Calculated properties

| formula | space group | system | functional | remark | result |
|---|---|---|---|---|---|
| fluorite-type PtAl2 | Fm-3m | -1.2% uniaxial strain along [111] | r²SCAN | - | density of states within about 0.2 eV of the Fermi level 0.377 states/eV per atom; mean Fermi velocity 10.35 10⁵ m/s; energy relative to the unstrained cell 1.057 meV/atom; uniaxial stress, positive in tension -1.570 GPa |
| yttrium nickel boride Y2Ni6B | Fm-3m | - | HSE06 | - | density of states within about 0.2 eV of the Fermi level 0.669 states/eV per atom |
| magnesium platinum zinc boride Mg2Pt4Zn2B | I4/mmm | - | WC | - | density of states within about 0.2 eV of the Fermi level 0.304 states/eV per atom |
| CaGeO2S | P4mm | - | PBEsol | - | density of states within about 0.2 eV of the Fermi level 0.129 states/eV per atom |
| WTiSiGe3 | Amm2 | - | LAK | - | density of states within about 0.2 eV of the Fermi level 0.346 states/eV per atom |
| Cd3Sn2Te5 | C2/m | - | r²SCAN | - | density of states within about 0.2 eV of the Fermi level 0.182 states/eV per atom |
| gold carbide Au2C | P6_3/mmc | - | MS-B86bl | - | density of states within about 0.2 eV of the Fermi level 0.384 states/eV per atom |
| BaIrCuZn | R3m | - | v2-sregTM | - | density of states within about 0.2 eV of the Fermi level 0.494 states/eV per atom; mean Fermi velocity 4.542 10⁵ m/s |
| Au2AgSn3In2 intermetallic | C222 | using the Au2Ni3AgIn2 cell parameters | r²SCAN | - | density of states within about 0.2 eV of the Fermi level 0.319 states/eV per atom |
| BeCdSn2Bi4 intermetallic | I-4 | - | SG4 | - | density of states within about 0.2 eV of the Fermi level 0.115 states/eV per atom |
| Sn5Ge2Si3 | R3m | - | MS1 | - | density of states within about 0.2 eV of the Fermi level 0.119 states/eV per atom |
| CV2 | P-3m1 | +3% [0001] uniaxial strain, lateral dimensions fixed | HSE06 | - | density of states within about 0.2 eV of the Fermi level 0.278 states/eV per atom; mean Fermi velocity 2.574 10⁵ m/s; energy relative to the unstrained cell 14.23 meV/atom; uniaxial stress, positive in tension 13.24 GPa |
| titanium tungsten vanadium carbide TiWVC3 | P3m1 | (10-10) plane strained biaxially by -0.5% | TPSS | - | density of states within about 0.2 eV of the Fermi level 0.473 states/eV per atom |
| beryllium copper tin selenide BeCu2SnSe4 | I-42m | using the BeCu2SnS4 cell parameters | PBEsol | - | density of states within about 0.2 eV of the Fermi level 0.037 states/eV per atom |
| YRuGa intermetallic | P-62m | - | HSE06 | - | density of states within about 0.2 eV of the Fermi level 0.491 states/eV per atom |
| Sc4BS3 | Cmmm | - | TM | - | density of states within about 0.2 eV of the Fermi level 0.270 states/eV per atom |
| Mo2Si3C5 | R3m | ε_[0001] = -1.5%, uniaxial | optB88-vdW | - | density of states within about 0.2 eV of the Fermi level 0.334 states/eV per atom |
| LaLi4In intermetallic | Cmmm | - | PBEsol | - | density of states within about 0.2 eV of the Fermi level 0.621 states/eV per atom; shear modulus (Hill average) 16.39 GPa; Young's modulus (Hill average) 41.35 GPa; Drude plasma energy (mean over directions) 3.572 eV; resistivity times mean free path, ρλ (mean over directions) 17.20 10⁻¹⁶ Ω m²; Poisson's ratio (Hill average) 0.262 |
| Ga2NP | R3m | ε_[1-100] = -2%, uniaxial | PBEsol | - | density of states within about 0.2 eV of the Fermi level 0.076 states/eV per atom; Drude plasma energy (mean over directions) 1.736 eV; resistivity times mean free path, ρλ (mean over directions) 82.19 10⁻¹⁶ Ω m²; energy relative to the unstrained cell 2.722 meV/atom; uniaxial stress, positive in tension -2.851 GPa |
| orthorhombic copper germanium selenide | Imm2 | (010) plane strained biaxially by +1% | TM | - | density of states within about 0.2 eV of the Fermi level 0.155 states/eV per atom |
| NbTi2C2N | P3m1 | using the HfTi2C2N cell parameters | PBEsol | - | density of states within about 0.2 eV of the Fermi level 0.351 states/eV per atom; Drude plasma energy (mean over directions) 5.124 eV; Drude plasma energy (in the basal plane) 5.426 eV; Drude plasma energy (along c) 4.461 eV; resistivity times mean free path, ρλ (mean over directions) 11.02 10⁻¹⁶ Ω m²; resistivity times mean free path, ρλ (in the basal plane) 10.16 10⁻¹⁶ Ω m² |
| AuGeAs | P3m1 | - | PBEsol | - | density of states within about 0.2 eV of the Fermi level 0.413 states/eV per atom; mean Fermi velocity 10.40 10⁵ m/s |
| Ti2Mn3Fe intermetallic | R-3m | using the Sc2Mn3Fe cell parameters | r²SCAN | doubtful | density of states within about 0.2 eV of the Fermi level 0.651 states/eV per atom; spin polarisation near the Fermi level 50.00 %; largest spin moment on one atom 2.310 μB |
| Nb2Fe intermetallic | I4/mcm | - | LDA | - | density of states within about 0.2 eV of the Fermi level 1.063 states/eV per atom |